Calculated properties

With rev-vdW-DF2, we obtain for Co(CO)₃(NO)(ads) on (Co,Si)-terminated CoSi(100) with CH₃(ads) already present at 5.1 nm⁻² (1.17 nm² cell) (remark: the surface itself rearranges; the layer rearranges into a higher form than its reference, and a lower one may exist; an adsorbed state may be short-lived) a nearest-neighbour Co_ads–Si_surf distance of 2.40 angstrom, a shortest Co-Co bond length at the adsorbate/surface interface of 2.51 angstrom, a nearest-neighbour C_ads–Co_surf distance of 1.77 angstrom, a nearest-neighbour N_ads–Co_surf distance of 1.87 angstrom, a nearest-neighbour N_ads–Si_surf distance of 1.88 angstrom and a nearest-neighbour O_ads–Si_surf distance of 1.73 angstrom.